Computed values

We ran r2SCAN on TaNbCo4 (space group P-3m1) (P-3m1 order with 62% unlike pairs) and found that its density ρ is 10.89 g cm⁻³, its average nearest-neighbour interatomic distance is 2.501 Å, its cell parameter a is 4.788 Å and its cell parameter along the c axis is 15.66 Å.
We ran HSE06 on aluminium tetraoxycarbide (space group Cmc21) (biaxial ε∥ = +2%, (001) plane) and found that its calculated bandgap energy is 5.11 eV.